| Formula | Functional | Result |
|---|---|---|
| Al3Sc(111) slab with one Ir atom substituted at the Al site 4.9 Å below its Al/Sc-terminated surface | rev-vdW-DF2 | height of Ir above the clean surface's top atoms -4.93 Å; displacement of Ir from the lattice site 0.04 Å; distance from Ir to the nearest Al 2.76 Å; distance from Ir to the nearest Sc 2.92 Å; Bader charge of Ir -3.02 e; largest displacement of a host atom 0.17 Å |
| Ir in place of one Al atom 4.2 Å below the Al/Ni-terminated NiAl(110) surface | rev-vdW-DF2 | height of Ir above the clean surface's top atoms -4.16 Å; displacement of Ir from the lattice site 0.01 Å; distance from Ir to the nearest Ni 2.61 Å; distance from Ir to the nearest Al 2.76 Å; Bader charge of Ir -1.41 e; largest displacement of a host atom 0.13 Å |